Calculated properties

We ran r2SCAN molecular dynamics on the recoil ejection of HfF4 from the surface of rearranged form of fluorinated monoclinic HfO2(-111), with F, then modified (O replaced by 2 F: 4.6 per nm²) (HfF₄ incl. shared ligands, outward surface-normal recoil of 4.253 eV (one trajectory), 2 Hf-F, 2 F-Hf surface bonds, Hf 1.26 Å below the top atom, 1.31 nm² cell, 0 K) (remark: may be off, as the trajectory didn't conserve energy well) and found that its kinetic energy of the HfF₄ centre-of-mass motion normal to the surface after 32.04 fs is 2.80 eV, its kinetic energy of the HfF₄ centre-of-mass motion normal to the surface after 71.04 fs is 1.73 eV, its kinetic energy of the HfF₄ centre-of-mass motion normal to the surface after 119.04 fs is 1.04 eV, its kinetic energy of the HfF₄ centre-of-mass motion normal to the surface after 185.04 fs is 0.67 eV, its kinetic energy of the HfF₄ centre-of-mass motion normal to the surface after 263.04 fs is 0.40 eV and its kinetic energy of the HfF₄ centre-of-mass motion normal to the surface after 359.03 fs is 0.29 eV.